First-principles data

crystal & case & method & scandium–sulfuryl O bond length [angstrom] & minimum Sc–O(H2O) bond distance [angstrom] & d_max(Sc–OH2) [angstrom] \\
\hline
aqueous [Sc(HSO4)(H2O)6]²⁺ & capped octahedral, singlet, ligand bound by 1 sulfuryl O, protonated at sulfuryl O; ligand, in any protonation state: sulfate & B3LYP-D4/C-PCM with no outer waters & 2.099 & 2.167 & 2.282 \\